{"formula": "Rh2 Sn1(001) surface", "sg": "Pnma", "case": "12.0 Å thick film", "xc": "SOGGA", "remark": "doubtful: it includes the strain energy of another functional's geometry", "surface formation energy [J m⁻²]": 2.0}
{"formula": "Li3Ba3SbBi2", "sg": "P-62m", "xc": "GGA-PBEsol", "reciprocal of the direction-averaged inverse hole effective mass [m_e]": 0.157, "Voigt–Reuss–Hill shear modulus [GPa]": 17.56, "VRH-averaged elastic modulus E [GPa]": 43.97, "elastic tensor component C11 [GPa]": 42.22, "elastic tensor component C12 [GPa]": 18.56, "elastic tensor component C13 [GPa]": 21.96}
{"formula": "As4 In5 P1(100) surface", "sg": "Imm2", "case": "6.4 Å thick film", "xc": "GGA-PBEsol", "E_vac − E_CBM [eV]": 4.6}
{"formula": "KMnVF6", "sg": "P312", "case": "(11-20) surface, 10.9 Å film", "xc": "r2SCAN+rVV10", "IP [eV]": 5.3}
{"formula": "TiAl", "sg": "Pmma", "case": "(010) surface, 17.4 Å film", "xc": "GGA-PBEsol", "workfunction [eV]": 4.0}
{"formula": "Bi1 In1 Ni1", "sg": "F-43m", "xc": "GGA-PBEsol", "DOS within ~0.2 eV of E_F [states/eV per atom]": 0.419, "⟨v_F⟩ [10⁵ m/s]": 7.681, "Voigt–Reuss–Hill shear modulus [GPa]": 28.98, "VRH-averaged elastic modulus E [GPa]": 78.02, "elastic tensor component C11 [GPa]": 142.4, "elastic tensor component C12 [GPa]": 55.68}
{"formula": "Fe1 Ga1 Pt3(010) surface", "sg": "C2/c", "case": "7.2 Å thick film", "xc": "HSE", "net magnetization [Bohr magnetons per atom]": 0.9}
{"formula": "In2 La3 Mg3 Pd1", "sg": "P-62m", "xc": "GGA-PBEsol", "bulk modulus B [GPa]": 53}
{"formula": "MoPt2-type WPt2(010) surface", "case": "7.9 Å thick film", "xc": "mTASK", "workfunction [eV]": 4.5}
{"formula": "Al1 Fe3 Ga1 Re3", "sg": "Fmmm", "xc": "GGA-PBEsol", "DOS within ~0.4 eV of E_F [states/eV per atom]": 0.944, "electron spin polarization in an energy window around E_F [%]": -13.84, "maximum local spin moment [μB]": 2.202}
{"formula": "Ga2 Nb3 Ti1", "case": "(010) film, about 13 Å thick, orientation given in the ordered crystal's axes, with aluminum in place of the outermost gallium", "xc": "BEEF-vdW", "workfunction [eV]": 4.6}
{"formula": "As1 Mn1 Se1", "case": "(001) film, with a thickness of about 8 Å, orientation given in the ordered crystal's own axes", "xc": "HSE", "DOS within ~0.2 eV of E_F [states/eV per atom]": 0.313, "electron spin polarization in an energy window around E_F [%]": -9.28, "maximum local spin moment [μB]": 3.742}